Computed values

At the DFT-r2SCAN level, CdNa₂Se₄Sn (I4̄, #82) shows a mean electronic dielectric constant ε∞ of 4.807 and a zero-frequency electronic refractive index (directional average) of 2.192.
According to HLE16, Bi₂CaO₆Sr (R3, #146) (-1.5% biaxial strain in the (10-10) plane) has a mean electronic dielectric constant ε∞ of 4.246 and a zero-frequency electronic refractive index (directional average) of 2.061.
According to DFT-PBEsol, BaCaAuAs (F-43m) (remark: doubtful) has a mean electronic dielectric constant ε∞ of 26.78 and a zero-frequency electronic refractive index (directional average) of 5.175.
According to r2SCAN+D4, CaKRbSe₄Zn₂ (Cm, #8) has a mean electronic dielectric constant ε∞ of 4.574 and a zero-frequency electronic refractive index (directional average) of 2.139.
According to DFT-PBEsol, AsBr₅Rb₂ (I4mm, #107) has a mean electronic dielectric constant ε∞ of 3.610, a zero-frequency electronic refractive index (directional average) of 1.900 and an optical birefringence (extraordinary minus ordinary) of -0.211.
At the DFT-PBEsol level, Cs2CuAuI6 (I4/mmm) (remark: doubtful) shows a mean electronic dielectric constant ε∞ of 11.44 and a zero-frequency electronic refractive index (directional average) of 3.382.
According to DFT-r2SCAN, LiZrPtGa (F-43m) has a mean electronic dielectric constant ε∞ of 16.38, a zero-frequency electronic refractive index (directional average) of 4.047 and an optical birefringence (extraordinary minus ordinary) of 0.000.
According to AK13, CaMgRb₂Sb₂ (P4̄m2, #115) has a mean electronic dielectric constant ε∞ of 5.197 and a zero-frequency electronic refractive index (directional average) of 2.280.